Computed values

W2BeB in Amm2
functional: r2SCAN
flat-surface solar absorptance: 40 %
localized surface plasmon resonance quality factor −ε1/ε2 at 633 nm: 0.05
R at 633 nm: 50 %
reflectance difference between polarizations at 633 nm: 14 points
principal plasma energy ratio ħω_p,mid/ħω_p,max: 0.91